Computed values

HSE06 predicts that the (110) surface of Ga2GeS in I-42d (7.9 Å film) has a calculated minimum direct energy gap of 1.770 eV.
r2SCAN+rVV10 predicts that the Y₂MnAsO₈ (100) surface in I-4m2 (d_slab = 10.6 Å) has a CBM depth below vacuum of 5.06 eV.
EAM (force field) gives PtCuAl in F-43m an atomic volume of 15.6 Å3/atom.
LDA gives Lu replacing La in LaCN₂F in Cmcm (substitution level 1/6) (remark: doubtful: it includes the strain energy of another functional's geometry) a ΔE_sub of 0.69 eV.
AM05 gives LaCoC₂ in Cc a calculated Eg of 0.00 eV.
r2SCAN gives Se substituting for C in C in Fd-3m (1 in 54) (remark: doubtful: the moment doesn't fit the electron count, so bands are partly filled on this k-mesh) a net spin magnetization integrated over the cell of 0.545 μ_B and a largest on-site spin moment of 0.086 μ_B.
PBEsol predicts that the RbAuSe (100) surface in Cmcm (d_slab = 13.5 Å) has an ionization energy of 4.41 eV.
r2SCAN gives Co replacing Cu in IrCuAl₆ in P4/mmm (substitution level 1/4) an electronic density of states near the Fermi level (within about 0.4 eV) of 0.377 states/eV per atom.
DD-r2SCANH gives Zn replacing In (site 2 of 2) in Rb₄In₂S₅ in P-1 (substitution level 1/8) (remark: doubtful) a calculated width of the largest electronic gap close to EF of 2.345 eV.
MS-B86bl gives WPd₂Au₂ in Cm an electronic density of states near the Fermi level (within about 0.4 eV) of 0.560 states/eV per atom.
PBEsol predicts that FeCo₅Pt₄ in Amm2 has a heat of formation of 0.02 eV atom⁻¹.
PBEsol predicts that Sc2ZnAl3 in P63/mmc has a bulk modulus K of 91 GPa.